Calculated properties

Task: estimate the DFT-PBEsol result for the band of the up-and-down vibration of H bonded to three Mo (mixed with the in-plane vibration of H bonded to three Mo; the lower in wavenumber of 2 such; one mode per cell) at the reacting site after the step SiH3* → SiH2* + H* (earlier: SiH4 dissociates at its bond to H) on clean Mo(110) (cell area 1.1 nm²) (remark: such values missed their lab check in r2SCAN+rVV10; the product may have lower forms).
Answer: band position (harmonic approximation) 1126 1/cm

Task: estimate the RPBE at r2SCAN's lattice result for P on N's site next to interstitial N in wurtzite GaN in P63mc (charge -1, C1 symmetry, local vibrational mode: the 3rd highest of 3 found about its light atoms, shared by the defect's P and N, in a phonon gap) (remark: its lab check passed, but had no case like this).
Answer: harmonic wavenumber ν̃ 376 1/cm